Computed values

* low-density a-InGaZnO4 (ρ = 5.53 g/cm³), O atom (bonded to 1 In, 1 Ga and 1 Zn at 1.82 to 2.15 Å), non-defective cell, melt-quench realization 1: r²SCAN (remark: such values missed their lab check; a learned potential made the glass) ¹⁷O quadrupole coupling C_Q (eQV_zz/h) 5.11 MHz, ηQ 0.37